When the CH3CN* + O* → CH2CN* + OH* step on the (110) surface of Mo is calculated with RPBE//rev-vdW-DF2, the activation barrier from the separately adsorbed reactants is 2.01 eV.
We ran r2SCAN+rVV10 on a Si atom (bonded to 4 F, and to N of the surface) of intact adsorbed SiF4 on bare TiN(100) (coverage 0.86 per nm²) and found that its shortest bond length Si-F is 1.67 Å, its longest bond length Si-F is 1.68 Å, its bond length Si-N (to the surface) is 1.71 Å and its height above the adsorbate-free surface's top heavy atom is 1.7 Å.
When the reaction OH* + PhCOOH → C7H5O2* + H2O (PhCOOH = benzoic acid) on a-Al2O3 (7.2 OH/nm²) (1.11 nm² periodic slab model) is calculated with r2SCAN+rVV10 (remark: not checked against measurements; one patch of a glass that a learned potential made; the slab has a lower form), the reaction energy (from the separated reactants to the adsorbed products) is -1.27 eV.
When a Hf atom (in C4H12HfN2; bonded to 2 N, and to 4 O of the surface) of the adsorbed product of the step O-H* + O-Hf(NMe2)3* → (O)2Hf(NMe2)2* + HNMe2 (earlier: Hf(NMe2)4 binds at O-H and loses NMe2 as HNMe2) on hydroxylated monoclinic HfO2(-111) surface (2.3 terminal OH/nm², 2.3 bridging OH/nm²) (adsorbed at an areal density of 0.76/nm²) is calculated with PBEsol ΔSCF on r2SCAN+rVV10 geometries (remark: its lab check passed, but had no case like this; its calibration, in a metal, may not carry over; the product may have lower forms; less sure for a transition metal in a compound), the core-level Hf 4f7/2 binding energy (from the vacuum level of the adsorbate-free surface, calibrated to one measured line) is 20.04 eV.
When AlMe3 adsorbed on bare α-quartz SiO2(0001), closed by siloxane bridges (associative (non-dissociative) adsorption at 0.70 nm⁻²) is calculated with HSE06-D3//r2SCAN+rVV10 (remark: not checked against measurements; counts from the monomer, though the vapour can be largely dimers), the adsorption energy (negative if bound) is -0.62 eV.
When the gas-phase dissociative electron attachment e⁻ + GaEt → Ga⁻ + C2H5 is calculated with ωB97M-V//ωB97X-D3(BJ) (remark: not checked against measurements; an atom's spin-orbit lowering may be too small), the thermochemical threshold energy at 0 K is 2.22 eV.
We ran r2SCAN with semicore states on an O atom (bonded to 3 In and 1 Ga at 1.86 to 2.36 Å) in InGaZnO4 (amorphous, low density, 5.24 g/cm³) (defect-free, melt-quenched sample 5) (remark: such values missed their lab check; a learned potential made the glass) and found that its quadrupole coupling C_Q of ¹⁷O is 2.29 MHz.
We ran a collision-limit estimate on CCSD(T)//PBE0-D3(BJ) on the gas-phase reaction BMe2(SiH3) → BMe2 + SiH3 (remark: not checked against measurements) and found that its log10 of an upper bound on the high-pressure rate constant in s⁻¹ (200 °C) is -20.6, its log10 of an upper bound on the high-pressure rate constant in s⁻¹ (300 °C) is -13.9 and its log10 of an upper bound on the high-pressure rate constant in s⁻¹ (400 °C) is -9.2.
We ran optB88-vdW//rev-vdW-DF2 on the reaction AlH(N(CH3)2)2* → AlH(N(CH3)2)* + N(CH3)2* on Al-terminated γ-TiAl(110) (remark: the same calculation in rev-vdW-DF2 missed its lab check) and found that its activation barrier from the adsorbed reactant is 1.02 eV and its energy of the transition state relative to the gas-phase reactant is -1.84 eV.
We ran DFT (PBEsol) on Ta3 cluster on Cu(111) (minimum-energy configuration found, non-reacted with the surface) (remark: the same calculation in r2SCAN+rVV10 missed its lab check; rests on an intact structure that is metastable against reacting with the surface) and found that its binding energy per atom against isolated adatoms (positive if bound) is 2.00 eV, its energy to detach one atom as an isolated adatom is 3.38 eV, its energy per atom relative to the bulk metal is 2.35 eV and its binding energy per atom against free atoms (positive if bound) is 6.58 eV.
When an Al atom (in CH3AlCl; bonded to C and Cl, and to 2 F of the surface) of reacted AlMe2Cl (split into CH3AlClF (with F from the slab, on F) and CH3 (on Si)) on F-terminated Si(100)-(2×1) (one F per dimer atom) (adsorbed at an areal density of 0.85/nm²) is calculated with r2SCAN on r2SCAN+rVV10 geometries (remark: other products may be lower), the Bader charge of Al (ground state) is 2.40 e, the Bader charge of Al (with the core hole, counting its charge) is 2.64 e and the adsorbate's gain of Bader electrons with the core hole (which overstates the charge transfer) is 0.24.
We ran r2SCAN+rVV10 on originally adsorbate-free NiSi(010) (space group setting Pnma, shortest cell edge b) after an uptake of 0.9 Br atoms/nm² (in-plane supercell area: 1.13 nm2) (remark: the starting surface has a lower form) and found that its number of broken back bonds in the cell is 0.0.